Simulation summary

Within HSE06, a C dangling bond (backed by three Si, a C adatom over a second-layer C) with N in place of the C near the interface of SiO2 on the polar faces of 4H-SiC (0.4 Å into the amorphous SiO2 from interface 1, the Si face (0001) of 4H-SiC against SiO2) (remark: one site in one model; one charge is only metastable; includes a wider rearrangement of the stack; this method missed its lab check) is found to have a transition level above valence band of 4H-SiC (-1/-2) of 3.22 eV.